DFT results

Crystal, Space group, Theory, Excess enthalpy over a mechanical mixture of P-3m1 Ni2Pt and P-3m1 Co2Pt [meV atom⁻¹], ν_H, Polycrystalline P-wave velocity [km/s], Transverse acoustic velocity v_T in polycrystalline form [km/s], θ_D^el [K]
Co4Ni2Pt3, C2/m, PBEsol, -6.715, 0.295, 5.365, 2.892, 416.2